DFT results

* the aqueous cleavage of the Si-Si bond of SiH2(OH)-SiF3 (a cluster model of silicon) by HF, 3 further explicit waters, etchant at 1 mol/L, associative path: r²SCAN-D4/SMD//B3LYP-D4 (remark: this method missed its lab check) Gibbs free energy of the reactant complex relative to the separated reactants at 25 °C 15.4 kJ mol⁻¹, relative Gibbs free energy of TS1 (Si-F bond forming and 2 H transfers, 25 °C, separated reactants set to zero) 25.8 kJ mol⁻¹, ΔG(INT1, adduct) at 25 °C relative to separated reactants 16.7 kJ mol⁻¹, relative Gibbs energy of TS2 (Si-Si cleavage, 25 °C, separated reactants = 0) 45.2 kJ mol⁻¹, free energy of intermediate 2, with the bond cleaved and a new group on the centre, relative to the isolated reactants at 25 °C 33.4 kJ mol⁻¹, Gibbs free energy of TS3 (Si–O bond formation with H transfer) relative to the separated reactants at 25 °C 10.9 kJ mol⁻¹
* breaking of the Ga-N bond in a cluster model of GaN, Ga(OH)2(H2O)-NHGa(OH)2(H2O), by HF with H3O⁺ participation in the aqueous phase, 1 M pre-complexed etchant, +3 explicit H2O, new metal-ligand bond forms first: ωB97M-V/SMD//B3LYP-D4 (remark: this method missed its lab check; includes the metal's uptake of water; the metal may hold too few waters; forms with a further bridge, which can be much lower, were left out) Gibbs free energy of the reactant complex relative to the separated reactants at 25 °C -35.3 kJ mol⁻¹, ΔG‡(TS1) vs. separated reactants (Ga–F formation, 25 °C) -11.1 kJ mol⁻¹, Gibbs free energy of the intermediate (bond intact, new non-water ligand on the metal) relative to the separated reactants at 25 °C -63.4 kJ mol⁻¹, free energy of the second transition state (Ga–N bond breaking) relative to the isolated reactants at 25 °C 13.9 kJ mol⁻¹, relative Gibbs energy of the post-reaction complex (25 °C, separated reactants as zero) -74.3 kJ mol⁻¹
* Si-N bond breaking by H3PO4(aq) in SiCN modeled as a Si(OH)3-NHCH3 cluster, 3 additional explicit water molecules, 1 M etchant, associative mechanism: ωB97M-V/C-PCM//B3LYP-D4 (remark: this method missed its lab check) Gibbs free energy of the reactant complex relative to the separated reactants at 25 °C -20.6 kJ mol⁻¹, ΔG‡(TS1) vs. separated reactants (Si–O formation, 25 °C) -8.7 kJ mol⁻¹, Gibbs free energy of the intermediate (adduct) relative to the separated reactants at 25 °C -40.9 kJ mol⁻¹, free energy of the second transition state (Si–N bond breaking and hydrogen transfer) with respect to the isolated reactants at 25 °C -18.0 kJ mol⁻¹, relative Gibbs energy of the post-reaction complex (25 °C, separated reactants as zero) -82.5 kJ mol⁻¹
* aqueous cleavage of the Si-O bond of Si(CH2NH2)(OH)2-OSiH3 (a cluster model of a low-k film or a silane's monolayer) by F⁻, 3 additional explicit water molecules, 1 M etchant, associative mechanism: ωB97M-V/C-PCM//B3LYP-D4 (remark: this method missed its lab check) Gibbs free energy of the reactant complex relative to the separated reactants at 25 °C -24.8 kJ mol⁻¹, ΔG‡(TS1) vs. separated reactants (Si–F formation, 25 °C) -4.7 kJ mol⁻¹, Gibbs free energy of the intermediate (adduct) relative to the separated reactants at 25 °C -17.5 kJ mol⁻¹, free energy of the second transition state (Si–O bond breaking) relative to the isolated reactants at 25 °C 14.3 kJ mol⁻¹, relative Gibbs energy of the post-reaction complex (25 °C, separated reactants as zero) -11.3 kJ mol⁻¹
* the aqueous cleavage of the Si-H bond of Si(BH3⁻)(SiH3)(OH)-H (a cluster model of silicon with boron) by F⁻, 3 further explicit waters, etchant at 1 mol/L, associative path: ωB97M-V/SMD//B3LYP-D4 (remark: this method missed its lab check; continuum solvation is poor at so high a charge) Gibbs free energy of the reactant complex relative to the separated reactants at 25 °C 25.0 kJ mol⁻¹, ΔG‡(TS1) vs. separated reactants (Si–F formation, 25 °C) 105.3 kJ mol⁻¹, Gibbs free energy of the intermediate (adduct) relative to the separated reactants at 25 °C 91.3 kJ mol⁻¹, G(TS2) − G(separated reactants) for Si–H cleavage with 2 H transfers at 25 °C 104.2 kJ mol⁻¹, relative Gibbs energy of the post-reaction complex (25 °C, separated reactants as zero) -28.0 kJ mol⁻¹
* aqueous cleavage of the Si-Si bond of SiH(NH2)2-SiH3 (a cluster model of silicon-rich nitride) by HF2⁻, 3 additional explicit water molecules, 1 M etchant, associative mechanism: DLPNO-CCSD(T)/CBS//B3LYP-D4 plus ωB97M-V/SMD solvation (remark: this method missed its lab check) Gibbs free energy of the reactant complex relative to the separated reactants at 25 °C 38.2 kJ mol⁻¹, ΔG(INT1, adduct) at 25 °C relative to separated reactants -30.5 kJ mol⁻¹, free energy of the second transition state (formation of the Si–F bond) relative to the isolated reactants at 25 °C 35.2 kJ mol⁻¹, second-intermediate free energy referenced to the free reactants (adduct, 25 °C) -1.3 kJ mol⁻¹, Gibbs energy of the third transition state relative to the separated reactants (Si-Si breaks, 25 °C) 21.7 kJ/mol, G(Int3) − G(separated reactants) at 25 °C (Int3: bond cleaved, new group on the centre) -24.8 kJ mol⁻¹
* Si-O bond breaking by OH⁻(aq) in SiO2 modeled as a Si(OH)2F-OSiH3 cluster, 1 further explicit water, etchant at 1 mol/L, associative path: r²SCAN-D4/SMD//B3LYP-D4 (remark: this method missed its lab check; with so few waters the separated reactants lie too high, so the etchant seems too reactive) Gibbs free energy of the reactant complex relative to the separated reactants at 25 °C -48.1 kJ mol⁻¹, ΔG‡(TS1) vs. separated reactants (Si–O formation + H transfer, 25 °C) -0.4 kJ mol⁻¹, Gibbs free energy of the intermediate (adduct) relative to the separated reactants at 25 °C -54.4 kJ mol⁻¹, free energy of the second transition state (Si–O bond breaking) relative to the isolated reactants at 25 °C -24.7 kJ mol⁻¹, relative Gibbs energy of the post-reaction complex (25 °C, separated reactants as zero) -52.0 kJ mol⁻¹
* aqueous cleavage of the Si-H bond of Si(AsH2)(SiH3)(OH)-H (a cluster model of silicon with arsenic) by water, associative mechanism, in pure water, 3 extra water molecules treated explicitly: ωB97M-V/SMD//B3LYP-D4 (remark: this method missed its lab check) Gibbs free energy of the reactant complex relative to the separated reactants at 25 °C 15.9 kJ mol⁻¹, relative Gibbs free energy of TS1 (Si-O bond forming and 2 H transfers, 25 °C, separated reactants set to zero) 100.6 kJ mol⁻¹, Gibbs free energy of the intermediate (adduct) relative to the separated reactants at 25 °C 98.5 kJ mol⁻¹, free energy of the second transition state (Si–H bond breaking and hydrogen transfer) with respect to the isolated reactants at 25 °C 101.5 kJ mol⁻¹, relative Gibbs energy of the post-reaction complex (25 °C, separated reactants as zero) -67.7 kJ mol⁻¹
* reaction in water in which HO2⁻ oxidizes the Ge-H bond of GeH(SiH3)(OH)-H (a molecular model of SiGe), extra explicit H2O: 3, etchant: 1 mol/L, reaction type: multistep oxidation: ωB97M-V/SMD//B3LYP-D4 (remark: this method missed its lab check) Gibbs free energy of the reactant complex relative to the separated reactants at 25 °C 13.9 kJ mol⁻¹, Gibbs free energy of the intermediate (adduct) relative to the separated reactants at 25 °C 16.7 kJ mol⁻¹, relative Gibbs energy of the post-reaction complex (25 °C, separated reactants as zero) -364.0 kJ mol⁻¹
* Si-H cleavage by OH⁻(aq) in Si(SiH3)F2-H (cluster model for Si), 3 additional explicit water molecules, 1 M etchant, associative mechanism: ωB97M-V/SMD//B3LYP-D4 (remark: this method missed its lab check) Gibbs free energy of the reactant complex relative to the separated reactants at 25 °C 33.6 kJ mol⁻¹, Gibbs free energy of the intermediate (adduct) relative to the separated reactants at 25 °C -57.8 kJ mol⁻¹, G(TS2) − G(separated reactants) for Si–H cleavage with 3 H transfers at 25 °C 20.0 kJ mol⁻¹, relative Gibbs energy of the post-reaction complex (25 °C, separated reactants as zero) -146.8 kJ mol⁻¹
* aqueous-phase Si–O bond scission in the SiO2 cluster model Si(OSiH3)(OH)2-OSiH3 by HF in the presence of acetic acid, 1 M pre-complexed etchant, +3 explicit H2O, associative route: ωB97M-V/C-PCM//B3LYP-D4 (remark: this method missed its lab check) Gibbs free energy of the reactant complex relative to the separated reactants at 25 °C 31.7 kJ mol⁻¹, ΔG‡(TS1) vs. separated reactants (Si–F formation, 25 °C) 64.1 kJ mol⁻¹, ΔG(INT1, adduct) at 25 °C relative to separated reactants 44.4 kJ mol⁻¹, second-intermediate free energy referenced to the free reactants (adduct, 25 °C) 38.1 kJ mol⁻¹, relative Gibbs energy of the post-reaction complex (25 °C, separated reactants as zero) 19.8 kJ mol⁻¹
* wet-etch step in which the Si-O bond of the SiGe oxide model Si(OH)3-OGe(OH)3 is acid-hydrolyzed with aqueous H3O⁺, 3 additional explicit water molecules, 1 M etchant, associative mechanism: ωB97M-V/SMD//B3LYP-D4 (remark: this method missed its lab check; probably too high, as the hydronium must stay beside the bond) Gibbs free energy of the reactant complex relative to the separated reactants at 25 °C 24.0 kJ mol⁻¹, ΔG‡(TS1) vs. separated reactants (Si–O formation + H transfer, 25 °C) 77.4 kJ mol⁻¹, ΔG(INT1, adduct) at 25 °C relative to separated reactants 76.2 kJ mol⁻¹, second-intermediate free energy referenced to the free reactants (adduct, 25 °C) 83.0 kJ mol⁻¹, relative Gibbs energy of the post-reaction complex (25 °C, separated reactants as zero) 40.1 kJ mol⁻¹
* the aqueous cleavage of the Si-H bond of Si(OSiH3)3-H (a cluster model of silicon's native oxide) by two HF, 3 further explicit waters, etchant at 1 mol/L, its parts already together, associative path: PBE0-D3(BJ)/SMD//B3LYP-D4 (remark: this method missed its lab check) Gibbs free energy of the reactant complex relative to the separated reactants at 25 °C 38.6 kJ mol⁻¹, relative Gibbs free energy of TS1 (Si-F bond forming and 2 H transfers, 25 °C, separated reactants set to zero) 72.7 kJ mol⁻¹, Gibbs free energy of the intermediate (adduct) relative to the separated reactants at 25 °C 63.6 kJ mol⁻¹, G(TS2) − G(separated reactants) for Si–H cleavage with 2 H transfers at 25 °C 91.6 kJ mol⁻¹, relative Gibbs energy of the post-reaction complex (25 °C, separated reactants as zero) -46.0 kJ mol⁻¹
* B-O bond-breaking reaction of water with the borosilicate glass model BF2-OSi(OH)3 in aqueous solution, associative mechanism, in pure water, 3 extra water molecules treated explicitly: r²SCAN-D4/SMD//B3LYP-D4 (remark: this method missed its lab check) Gibbs free energy of the reactant complex relative to the separated reactants at 25 °C 1.9 kJ mol⁻¹, ΔG(INT1, adduct) at 25 °C relative to separated reactants -43.1 kJ mol⁻¹, G_rel of the 2nd TS (3 H transfers, T = 25 °C, zero at isolated reactants) -24.3 kJ mol⁻¹, second-intermediate free energy referenced to the free reactants (adduct, 25 °C) -21.8 kJ mol⁻¹, free energy of the third transition state (B-O bond breaking) with respect to the isolated reactants at 25 °C 2.4 kJ mol⁻¹, relative Gibbs energy of the post-reaction complex (25 °C, separated reactants as zero) -29.1 kJ mol⁻¹
* Si-N bond scission by aqueous HF in Si(OH)3-NHSiF3 (a model cluster for Si3N4), 3 additional explicit water molecules, 1 M etchant, associative mechanism: r²SCAN-D4/SMD//B3LYP-D4 (remark: this method missed its lab check) Gibbs free energy of the reactant complex relative to the separated reactants at 25 °C 11.6 kJ mol⁻¹, relative Gibbs free energy of TS1 (Si-F bond forming and 2 H transfers, 25 °C, separated reactants set to zero) 48.8 kJ mol⁻¹, ΔG(INT1, adduct) at 25 °C relative to separated reactants 13.1 kJ mol⁻¹, Gibbs free energy of the second transition state (H transfer) relative to the separated reactants at 25 °C 30.3 kJ mol⁻¹, second-intermediate free energy referenced to the free reactants (adduct, 25 °C) 7.1 kJ mol⁻¹, relative Gibbs energy of the post-reaction complex (25 °C, separated reactants as zero) -34.0 kJ mol⁻¹
* H3O⁺-promoted hydrolysis of the B-F bond of [B(OH)3-F]⁻ in water, 3 extra explicit H2O, [etchant] = 1 M, dissociative mechanism: ωB97M-V/SMD//B3LYP-D4 (remark: this method missed its lab check) Gibbs free energy of the reactant complex relative to the separated reactants at 25 °C -13.3 kJ mol⁻¹, Gibbs energy of the first transition state relative to the separated reactants (B-F breaks and H transfer, 25 °C) 27.4 kJ/mol, ΔG(separated reactants → intermediate) for bond cleavage without replacement at 25 °C -11.3 kJ mol⁻¹, G_rel of the second TS (H transfer and B–O bond formation, 25 °C, zero at the isolated reactants) 23.2 kJ mol⁻¹, relative Gibbs energy of the post-reaction complex (25 °C, separated reactants as zero) 11.7 kJ mol⁻¹
* Si–N bond cleavage by aqueous OH⁻ in the silicon nitride cluster model Si(NH2)2F-N(SiH3)2, 3 additional explicit water molecules, 1 M etchant, associative mechanism: LC-ωPBE-D3(BJ)/SMD//B3LYP-D4 (remark: this method missed its lab check) Gibbs free energy of the reactant complex relative to the separated reactants at 25 °C 39.1 kJ mol⁻¹, ΔG‡(TS1) vs. separated reactants (Si–O formation + H transfer, 25 °C) 56.1 kJ mol⁻¹, Gibbs free energy of the intermediate (adduct) relative to the separated reactants at 25 °C -0.1 kJ mol⁻¹, free energy of the second transition state (Si–N bond breaking) relative to the isolated reactants at 25 °C 52.3 kJ mol⁻¹, relative Gibbs energy of the post-reaction complex (25 °C, separated reactants as zero) -24.1 kJ mol⁻¹
* the aqueous oxidation of the Ge-Sn bond of Ge(OH)3-SnH3 (a cluster model of GeSn) by H2O2, 3 further explicit waters, etchant at 1 mol/L, multistep oxidation: r²SCAN-D4/SMD//B3LYP-D4 (remark: this method missed its lab check) Gibbs free energy of the reactant complex relative to the separated reactants at 25 °C 15.4 kJ mol⁻¹, relative Gibbs free energy of TS1 (Ge-O bond forming and 3 H transfers, 25 °C, separated reactants set to zero) 68.1 kJ mol⁻¹, Gibbs free energy of the intermediate (adduct) relative to the separated reactants at 25 °C 39.4 kJ mol⁻¹, Gibbs energy of the second transition state relative to the separated reactants (Sn-O forms, Ge-Sn breaks, O-O breaks and 2 H transfers, 25 °C) 63.6 kJ/mol, relative Gibbs energy of the post-reaction complex (25 °C, separated reactants as zero) -343.0 kJ mol⁻¹
* the aqueous oxidation of the In-P bond of In(OH)2(H2O)-PH2 (a cluster model of InP) by Br2, 3 further explicit waters, etchant at 1 mol/L: PBE0-D3(BJ)/SMD//B3LYP-D4 (remark: this method missed its lab check; includes the metal's uptake of water; the metal may hold too few waters) Gibbs free energy of the reactant complex relative to the separated reactants at 25 °C -1.2 kJ mol⁻¹, relative Gibbs energy of the post-reaction complex (25 °C, separated reactants as zero) -290.8 kJ mol⁻¹
* the aqueous cleavage of the Al-N bond of [Al(OH)3-NH2]⁻ (a cluster model of AlN in an alkali) by HF with H3O⁺, 3 further explicit waters, etchant at 1 mol/L, its parts already together, a path on which the metal first binds the new group: LC-ωPBE-D3(BJ)/SMD//B3LYP-D4 (remark: this method missed its lab check; includes the metal's uptake of water; the metal may hold too few waters) Gibbs free energy of the reactant complex relative to the separated reactants at 25 °C -131.6 kJ mol⁻¹, relative Gibbs free energy of TS1 (Al-F bond forming and 3 H transfers, 25 °C, separated reactants set to zero) -108.8 kJ mol⁻¹, Gibbs free energy of the intermediate (bond intact, new non-water ligand on the metal) relative to the separated reactants at 25 °C -169.8 kJ mol⁻¹, free energy of the second transition state (Al–N bond breaking) relative to the isolated reactants at 25 °C -140.1 kJ mol⁻¹, relative Gibbs energy of the post-reaction complex (25 °C, separated reactants as zero) -180.5 kJ mol⁻¹
* HF-induced gallium–oxygen bond cleavage in [Ga(OH)3–OSi(OH)3]⁻ (a molecular model of gallium silicate) in aqueous medium, pathway with the entering group first bound to the metal, at 1 M etchant with 3 more explicit waters: LC-ωPBE-D3(BJ)/SMD//B3LYP-D4 (remark: this method missed its lab check; includes the metal's uptake of water; the metal may hold too few waters; forms with a further bridge, which can be much lower, were left out) Gibbs free energy of the reactant complex relative to the separated reactants at 25 °C -6.2 kJ mol⁻¹, ΔG‡(TS1) vs. separated reactants (Ga–F formation, 25 °C) 23.2 kJ mol⁻¹, Gibbs free energy at 25 °C of intermediate Int1 (after the metal binds a new ligand other than water, before bond cleavage) referenced to the infinitely separated reactants -21.4 kJ mol⁻¹, G_rel of the 2nd TS (2 H transfers, T = 25 °C, zero at isolated reactants) 35.6 kJ mol⁻¹, Gibbs energy of the 2nd intermediate with respect to the infinitely separated reactants at 25 °C (bond retained, new group other than water coordinated to the metal) 9.9 kJ mol⁻¹, relative Gibbs energy of the post-reaction complex (25 °C, separated reactants as zero) -6.5 kJ mol⁻¹
* the aqueous cleavage of the B-N bond of B(OH)2-NHSiH3 (a cluster model of SiBN) by F⁻, 3 further explicit waters, etchant at 1 mol/L, associative path: PBE0-D3(BJ)/SMD//B3LYP-D4 (remark: this method missed its lab check) Gibbs free energy of the reactant complex relative to the separated reactants at 25 °C 17.2 kJ mol⁻¹, ΔG‡(TS1) vs. separated reactants (B–F formation, 25 °C) 64.1 kJ mol⁻¹, ΔG(INT1, adduct) at 25 °C relative to separated reactants 44.2 kJ mol⁻¹, second-intermediate free energy referenced to the free reactants (adduct, 25 °C) 64.8 kJ mol⁻¹, free energy of the H-transfer transition state TS3 relative to the isolated reactants at 25 °C 67.9 kJ mol⁻¹, Int3 adduct free energy vs. free reactants (25 °C) 66.4 kJ mol⁻¹
* HF2⁻-mediated Si–O bond breaking with NH4⁺ participation in the SiO2 model compound Si(OH)2F-OSiH3 in water, 1 M pre-complexed etchant, +3 explicit H2O, associative route: PBE0-D3(BJ)/SMD//B3LYP-D4 (remark: this method missed its lab check) Gibbs free energy of the reactant complex relative to the separated reactants at 25 °C 2.0 kJ mol⁻¹, ΔG‡(TS1) vs. separated reactants (Si–F formation + H transfer, 25 °C) 34.0 kJ mol⁻¹, Gibbs free energy of the intermediate (adduct) relative to the separated reactants at 25 °C 14.1 kJ mol⁻¹, free energy of the second transition state (Si–O bond breaking and hydrogen transfer) with respect to the isolated reactants at 25 °C 43.9 kJ mol⁻¹, relative Gibbs energy of the post-reaction complex (25 °C, separated reactants as zero) 2.4 kJ mol⁻¹
* the aqueous cleavage of the Si-Si bond of Si(SiH3)3-SiH3 (a cluster model of silicon) by F⁻, 3 further explicit waters, etchant at 1 mol/L, direct path with no adduct: ωB97M-V/C-PCM//B3LYP-D4 (remark: this method missed its lab check) Gibbs free energy of the reactant complex relative to the separated reactants at 25 °C 42.3 kJ mol⁻¹, Gibbs free energy of the first transition state (Si-F bond formation and Si-Si bond cleavage) relative to the separated reactants at 25 °C 126.9 kJ mol⁻¹, ΔG(separated reactants → intermediate) at 25 °C, with the bond cleaved and a new substituent on the central atom 113.6 kJ mol⁻¹, G_rel of the second TS (H transfer and Si–O bond formation, 25 °C, zero at the isolated reactants) 119.4 kJ mol⁻¹, relative Gibbs energy of the post-reaction complex (25 °C, separated reactants as zero) -0.9 kJ mol⁻¹
* hydrolysis of the Si–N bond in the SiCN cluster model Si(NH2)3-NHCH3 by H2O in aqueous solution, associative mechanism, in pure water, 3 extra water molecules treated explicitly: r²SCAN-D4/SMD//B3LYP-D4 (remark: this method missed its lab check) Gibbs free energy of the reactant complex relative to the separated reactants at 25 °C 0.4 kJ mol⁻¹, ΔG‡(TS1) vs. separated reactants (Si–O formation, 25 °C) 53.3 kJ mol⁻¹, Gibbs free energy of the intermediate (adduct) relative to the separated reactants at 25 °C -20.7 kJ mol⁻¹, free energy of the second transition state (Si–N bond breaking) relative to the isolated reactants at 25 °C -12.7 kJ mol⁻¹, relative Gibbs energy of the post-reaction complex (25 °C, separated reactants as zero) -75.5 kJ mol⁻¹
* the aqueous cleavage of the Ga-O bond of Ga(OH)2(H2O)-OGa(OH)2(H2O) (a cluster model of Ga2O3) by NH2OH (by its O), 3 further explicit waters, etchant at 1 mol/L, a path on which the metal first binds the new group: PBE0-D3(BJ)/SMD//B3LYP-D4 (remark: this method missed its lab check; includes the metal's uptake of water; the metal may hold too few waters; forms with a further bridge, which can be much lower, were left out) Gibbs free energy of the reactant complex relative to the separated reactants at 25 °C -20.6 kJ mol⁻¹, ΔG‡(TS1) vs. separated reactants (Ga–O formation + H transfer, 25 °C) 20.4 kJ mol⁻¹, Gibbs free energy at 25 °C of intermediate Int1 (after the metal binds a new ligand other than water, before bond cleavage) referenced to the infinitely separated reactants 0.4 kJ mol⁻¹, G_rel of the 2nd TS (2 H transfers, T = 25 °C, zero at isolated reactants) 8.1 kJ mol⁻¹, Gibbs energy of the 2nd intermediate with respect to the infinitely separated reactants at 25 °C (bond retained, new group other than water coordinated to the metal) -19.1 kJ mol⁻¹, free energy of the third transition state (Ga-O bond breaking) with respect to the isolated reactants at 25 °C 9.1 kJ mol⁻¹
* hydrolysis of the Ge–Si bond in the SiGe cluster model GeH(SiH3)F-SiH3 by H2O in aqueous solution, associative mechanism, in pure water, 3 extra water molecules treated explicitly: r²SCAN-D4/SMD//B3LYP-D4 (remark: this method missed its lab check) Gibbs free energy of the reactant complex relative to the separated reactants at 25 °C 17.7 kJ mol⁻¹, ΔG(INT1, adduct) at 25 °C relative to separated reactants 13.9 kJ mol⁻¹, free energy of the second transition state (Ge–Si bond breaking and hydrogen transfer) with respect to the isolated reactants at 25 °C 150.4 kJ mol⁻¹, free energy of intermediate 2, with the bond cleaved and a new group on the centre, relative to the isolated reactants at 25 °C 147.2 kJ mol⁻¹, ΔG(separated reactants → TS3) at 25 °C with 2 H transfers in TS3 138.3 kJ mol⁻¹, relative Gibbs energy of the post-reaction complex (25 °C, separated reactants as zero) -2.1 kJ mol⁻¹
* the aqueous oxidation of the Si-B bond of Si(OH)3-BH3⁻ (a cluster model of boron-doped silicon) by peracetic acid, 3 further explicit waters, etchant at 1 mol/L, one-step oxidation: ωB97M-V/C-PCM//B3LYP-D4 (remark: this method missed its lab check) Gibbs free energy of the reactant complex relative to the separated reactants at 25 °C 15.3 kJ mol⁻¹, ΔG(separated reactants → TS, 25 °C) for concerted formation of Si–O and B–O and cleavage of Si–B and O–O 104.3 kJ mol⁻¹, relative Gibbs energy of the post-reaction complex (25 °C, separated reactants as zero) -493.3 kJ mol⁻¹
* the aqueous cleavage of the Si-C bond of SiF3-CH3 (a cluster model of a low-k organosilicate) by OH⁻, 3 further explicit waters, etchant at 1 mol/L, associative path: LC-ωPBE-D3(BJ)/SMD//B3LYP-D4 (remark: this method missed its lab check) Gibbs free energy of the reactant complex relative to the separated reactants at 25 °C 34.1 kJ mol⁻¹, ΔG‡(TS1) vs. separated reactants (Si–O formation + H transfer, 25 °C) 41.7 kJ mol⁻¹, Gibbs free energy of the intermediate (adduct) relative to the separated reactants at 25 °C -41.0 kJ mol⁻¹, Gibbs energy of the second transition state relative to the separated reactants (Si-O forms, Si-C breaks and H transfer, 25 °C) 97.7 kJ/mol, relative Gibbs energy of the post-reaction complex (25 °C, separated reactants as zero) -142.3 kJ mol⁻¹
* the aqueous cleavage of the Si-H bond of Si(OH)-H on an edge of a ten-atom cage cut from silicon and capped with H, as on a (100) face (a cluster model of silicon) by OH⁻, 3 further explicit waters, etchant at 1 mol/L, associative path: ωB97M-V/SMD//B3LYP-D4 (remark: this method missed its lab check) Gibbs free energy of the reactant complex relative to the separated reactants at 25 °C -20.0 kJ mol⁻¹, ΔG‡(TS1) vs. separated reactants (Si–O formation, 25 °C) 45.1 kJ mol⁻¹, Gibbs free energy of the intermediate (adduct) relative to the separated reactants at 25 °C 0.7 kJ mol⁻¹, G(TS2) − G(separated reactants) for Si–H cleavage with 2 H transfers at 25 °C 40.1 kJ mol⁻¹, relative Gibbs energy of the post-reaction complex (25 °C, separated reactants as zero) -87.9 kJ mol⁻¹
* aqueous cleavage of the B-N bond of B(OH)2-NHB(NH2)2 (a cluster model of boron nitride) by water (helped by H3PO4), 3 additional explicit water molecules, 1 M etchant, associative mechanism: LC-ωPBE-D3(BJ)/SMD//B3LYP-D4 (remark: this method missed its lab check) Gibbs free energy of the reactant complex relative to the separated reactants at 25 °C -4.8 kJ mol⁻¹, ΔG‡(TS1) vs. separated reactants (B–O formation, 25 °C) 38.3 kJ mol⁻¹, ΔG(INT1, adduct) at 25 °C relative to separated reactants 13.3 kJ mol⁻¹, second-intermediate free energy referenced to the free reactants (adduct, 25 °C) -1.6 kJ mol⁻¹, free energy of the third transition state (B-N bond breaking) with respect to the isolated reactants at 25 °C 19.0 kJ mol⁻¹, relative Gibbs energy of the post-reaction complex (25 °C, separated reactants as zero) -29.1 kJ mol⁻¹
* Si-Si scission by HF(aq) (Si model cluster: Si(OH)3-SiH3), 6 additional explicit water molecules, 1 M etchant, associative mechanism: r²SCAN-D4/SMD//B3LYP-D4 (remark: this method missed its lab check) Gibbs free energy of the reactant complex relative to the separated reactants at 25 °C 11.0 kJ mol⁻¹, ΔG‡(TS1) vs. separated reactants (Si–F formation, 25 °C) 47.2 kJ mol⁻¹, Gibbs free energy of the intermediate (adduct) relative to the separated reactants at 25 °C 40.6 kJ mol⁻¹, Gibbs free energy of TS2 (Si–Si cleavage and H transfer) relative to the separated reactants at 25 °C 68.4 kJ mol⁻¹, relative Gibbs energy of the post-reaction complex (25 °C, separated reactants as zero) -110.4 kJ mol⁻¹